ZrTi3Fe2As3 in Amm2 / PBEsol+SOC / calculated Eg: 0.0 eV